Simulation summary

single carbon solute atom on a substitutional site 3.7 Å below the (100) surface of rhodium, C moves off-site on relaxation by rev-vdW-DF2 => height of C above the clean surface's top atoms -3.72 Å, displacement of C from the lattice site 1.86 Å, distance from C to the nearest Rh 1.97 Å, Bader charge of C -0.46 e, largest displacement of a host atom 0.10 Å
C in place of one Ti atom in the top plane of the Si/Ti-terminated C54-TiSi2(131) surface, cell edges a₀ < b₀ < c₀, C sits off the site in the optimized structure by rev-vdW-DF2 (remark: metastable, as the impurity lies lower away from the site) => height of C above the clean surface's top atoms -0.79 Å, displacement of C from the lattice site 1.23 Å, distance from C to the nearest Si 1.85 Å, distance from C to the nearest Ti 2.20 Å, Bader charge of C -2.16 e, largest displacement of a host atom 0.53 Å
substitutional C at a top-layer Sc site of the Sc-terminated ScSi(010) surface, axes c < a < b, C relaxes off the site by rev-vdW-DF2 => height of C above the clean surface's top atoms -0.23 Å, displacement of C from the lattice site 1.87 Å, distance from C to the nearest Si 1.84 Å, distance from C to the nearest Sc 2.08 Å, Bader charge of C -2.16 e, largest displacement of a host atom 0.27 Å
C-doped stepped Ru(101̄5) (one substitutional dopant in the top plane), C moves off-site on relaxation by rev-vdW-DF2 => height of C above the clean surface's top atoms -0.75 Å, displacement of C from the lattice site 0.81 Å, distance from C to the nearest Ru 1.98 Å, Bader charge of C -0.66 e, largest displacement of a host atom 0.08 Å
single C_Mo defect on a site 0.7 Å under the stepped (321) surface of Mo, C moves off-site on relaxation by rev-vdW-DF2 (remark: metastable, as a structure with a displaced host atom lies lower) => height of C above the clean surface's top atoms -1.57 Å, displacement of C from the lattice site 1.13 Å, distance from C to the nearest Mo 2.10 Å, Bader charge of C -1.23 e, largest displacement of a host atom 0.20 Å